r2SCAN+D4 gives rhombohedral AlS (aluminum monosulfide) [R3m, rhombohedral] (temperature: 476) a lattice thermal conductivity along c at 476 K by the Boltzmann equation in r2SCAN of 1.41 W/(m K).